{"compound": "Hf5Ge3P", "space_group": "P63/mcm", "method": "DFT-r2SCAN", "dip position in the reflection spectrum [nm]": 610, "dip reflectance [%]": 49}
{"compound": "ScMgSn", "space_group": "P63/mmc", "method": "DFT-r2SCAN", "dip position in the reflection spectrum [nm]": 520, "dip reflectance [%]": 44}
{"compound": "HfTi3Mn4", "space_group": "P4/mmm", "method": "DFT-r2SCAN", "dip position in the reflection spectrum [nm]": 520, "dip reflectance [%]": 37}
{"compound": "CaSnAs", "space_group": "P4/nmm", "method": "r²SCAN+rVV10", "dip position in the reflection spectrum [nm]": 740, "dip reflectance [%]": 35}
{"compound": "BaYRh4", "space_group": "F-43m", "method": "DFT-r2SCAN", "dip position in the reflection spectrum [nm]": 480, "dip reflectance [%]": 47}
{"compound": "Chevrel-phase LuMo6Se8", "method": "DFT-r2SCAN", "dip position in the reflection spectrum [nm]": 400, "dip reflectance [%]": 41}
{"compound": "Y3RuIn3Ge2", "space_group": "P-62m", "method": "DFT-r2SCAN", "dip position in the reflection spectrum [nm]": 570, "dip reflectance [%]": 45}
{"compound": "Y6MgIn", "space_group": "P4/mmm", "method": "DFT-r2SCAN", "dip position in the reflection spectrum [nm]": 410, "dip reflectance [%]": 38}
{"compound": "LaRhCN", "space_group": "P4/nmm", "method": "DFT-r2SCAN", "dip position in the reflection spectrum [nm]": 620, "dip reflectance [%]": 32}
{"compound": "SrPd4Bi12", "space_group": "Im-3", "method": "r²SCAN+rVV10", "dip position in the reflection spectrum [nm]": 390, "dip reflectance [%]": 55}
{"compound": "LiIrGa2", "space_group": "Fm-3m", "method": "DFT-r2SCAN", "dip position in the reflection spectrum [nm]": 560, "dip reflectance [%]": 36}
{"compound": "Y2Cu3ZnAl4", "space_group": "P-4m2", "method": "DFT-r2SCAN", "dip position in the reflection spectrum [nm]": 580, "dip reflectance [%]": 35}
{"compound": "Y8SiP3Te4", "space_group": "R-3m", "method": "r²SCAN+rVV10", "dip position in the reflection spectrum [nm]": 530, "dip reflectance [%]": 28}
{"compound": "AuIn2Ga", "space_group": "R3m", "method": "DFT-r2SCAN", "dip position in the reflection spectrum [nm]": 480, "dip reflectance [%]": 72}
{"compound": "LaPt6B2", "space_group": "P6/mmm", "method": "DFT-r2SCAN", "dip position in the reflection spectrum [nm]": 660, "dip reflectance [%]": 44}
{"compound": "NbSnSb", "space_group": "Fmmm", "method": "DFT-r2SCAN", "dip position in the reflection spectrum [nm]": 720, "dip reflectance [%]": 48}
{"compound": "Ca6SbO8", "space_group": "Fm-3m", "method": "DFT-r2SCAN", "dip position in the reflection spectrum [nm]": 390, "dip reflectance [%]": 7}
{"compound": "YSc3Cu4", "space_group": "P4/mmm", "method": "DFT-r2SCAN", "dip position in the reflection spectrum [nm]": 440, "dip reflectance [%]": 29}
{"compound": "La2Zn2InGa", "space_group": "P3m1", "method": "DFT-r2SCAN", "dip position in the reflection spectrum [nm]": 540, "dip reflectance [%]": 54}
{"compound": "SbN2Te2", "space_group": "C2/m", "method": "r²SCAN+rVV10", "dip position in the reflection spectrum [nm]": 630, "dip reflectance [%]": 26}
{"compound": "Sc5NS4", "space_group": "I4/mmm", "method": "DFT-r2SCAN", "dip position in the reflection spectrum [nm]": 440, "dip reflectance [%]": 9}
{"compound": "ZrPd6Sn", "space_group": "P4/mmm", "method": "DFT-r2SCAN", "dip position in the reflection spectrum [nm]": 620, "dip reflectance [%]": 57}
{"compound": "Sc3IrSi3", "space_group": "C2/m", "method": "DFT-r2SCAN", "dip position in the reflection spectrum [nm]": 560, "dip reflectance [%]": 41}
{"compound": "Cu5Ge2", "space_group": "R3m", "method": "DFT-r2SCAN", "dip position in the reflection spectrum [nm]": 560, "dip reflectance [%]": 31}
{"compound": "Y8Pt3Te4S", "space_group": "R-3m", "method": "r²SCAN+rVV10", "dip position in the reflection spectrum [nm]": 670, "dip reflectance [%]": 19}
{"compound": "ScTiPd4Al2", "space_group": "P4/mmm", "method": "DFT-r2SCAN", "dip position in the reflection spectrum [nm]": 420, "dip reflectance [%]": 35}
{"compound": "Li3NdSb2", "space_group": "P-3m1", "method": "DFT-r2SCAN", "dip position in the reflection spectrum [nm]": 520, "dip reflectance [%]": 36}
{"compound": "Sr2NiIrGa4", "space_group": "Amm2", "method": "DFT-r2SCAN", "dip position in the reflection spectrum [nm]": 420, "dip reflectance [%]": 36}
{"compound": "MgAgBi", "space_group": "R3m", "method": "r²SCAN+rVV10", "dip position in the reflection spectrum [nm]": 490, "dip reflectance [%]": 53}
{"compound": "SrPtCuGe2", "space_group": "I-4m2", "method": "DFT-r2SCAN", "dip position in the reflection spectrum [nm]": 540, "dip reflectance [%]": 30}
{"compound": "CsCl-type DyCd", "method": "DFT-r2SCAN", "dip position in the reflection spectrum [nm]": 390, "dip reflectance [%]": 43}
{"compound": "YZn2Sn2", "space_group": "Cmcm", "method": "DFT-r2SCAN", "dip position in the reflection spectrum [nm]": 650, "dip reflectance [%]": 62}